amorphous InGaZnO4 (cooled at 3 K/ps), Ga atom (bonded to 6 O at 1.95 to 2.05 Å), defect-free, quenched sample 5 by LAK on r2SCAN geometries (remark: such values missed their lab check; a learned potential made the glass; the sign means little, as η is near 1) → ⁷¹Ga quadrupolar coupling constant C_Q -7.5 MHz